First-principles data

Q: What does r2SCAN+rVV10 give for KZn2Sb2 (space group I4/mmm, #139)?
A: The net magnetic moment μ is 0.00 μB per atom.

Task: estimate the r²SCAN result for ScZr2CTe (space group Cmcm).
Answer: density 6.49 g/cm^3, signed distance to the hull of all other phases (positive above) 69 meV/atom, energy of cohesion 5.97 eV per atom and total DOS at the Fermi energy 0.43 per eV per atom

Task: estimate the r²SCAN result for TiNbO2 (space group R-3m, #166).
Answer: rms Fermi velocity 3.21 10⁵ m/s

Task: estimate the r2SCAN+rVV10 result for NiCrO4 (space group Cmcm).
Answer: maximum local moment m_max 1.56 Bohr magnetons, saturation magnetisation μ_0M_s 0.00 T and energy change from FM to the most stable non-FM ordering -16 meV per magnetic atom

Task: estimate the r²SCAN result for Ta2NiH2 (space group I4cm).
Answer: maximum local moment m_max 0.36 Bohr magnetons, saturation magnetisation μ_0M_s 0.11 T, unsigned degree of spin polarisation at E_F 17 % and energy change from FM to the most stable non-FM ordering 5 meV per magnetic atom

Task: estimate the r²SCAN result for MgNi2H3 (space group I4/mmm, #139).
Answer: average volume per atom 7.7 Å^3/atom

Q: What does GGA-PBEsol give for La2ScMg (space group Fm-3m, #225)?
A: The formation energy is 0.02 eV per atom.

Q: What does r2SCAN+rVV10 give for CaAuSi (space group P63/mmc, #194)?
A: The net magnetic moment μ is 0.11 μB per atom.

Q: What does r²SCAN give for SrLaNi4P4 (space group P4/mmm, #123)?
A: The G-modulus is 46 GPa and the Young's modulus is 118 GPa.

Q: What does r²SCAN give for NbPt3 (space group P21/m)?
A: The net magnetic moment μ is 0.00 μB per atom.

Q: What does r²SCAN give for Ba2NiO3 (space group Immm, #71)?
A: The average volume per atom is 16.5 Å^3/atom.

Q: What does r²SCAN give for Zr4N3H (space group Pm-3m, #221)?
A: The formation energy is -1.53 eV per atom.

Task: estimate the r²SCAN result for LiNiSb (space group F-43m, #216).
Answer: solar absorptance α_s (flat surface) 29 %, −Re(ε)/Im(ε) at a wavelength of 633 nm 1.22, reflectance at 633 nm 69 %, luminous transmittance in daylight (10 nm film) 53 %, reflectance difference between polarizations at 633 nm 0 points and imaginary part of the interband dielectric function averaged over 800–2500 nm 14.3

Q: What does r2SCAN+rVV10 give for K2PtP (space group Cmcm, #63)?
A: The formation energy is -0.57 eV per atom.

Q: What does HSE give for InAl(BO3)2 (space group R-3, #148)?
A: The theoretical minimum vertical gap between the valence and conduction bands is 6.10 eV, the density is 4.73 g/cm^3 and the signed distance to the hull of all other phases (positive above) is 7 meV/atom.

Task: estimate the GGA-PBEsol result for BaAg4Sb2 (space group Cmmm, #65).
Answer: net magnetic moment μ 0.00 μB per atom